DFT results

RbCO2N4 in C2/c, monoclinic by r²SCAN+rVV10 -> modulus of rigidity 9 GPa, elastic modulus 25 GPa